Computed values

hexagonal Ti4InSiN2 in P-6m2, no. 187
functional: r²SCAN
density of states within about 0.2 eV of the Fermi energy: 0.506 states/eV per atom

Ba4AsBrCl4 in Cm
functional: optB86b-vdW
remark: doubtful
hole effective mass (harmonic mean over directions): 0.859 m_0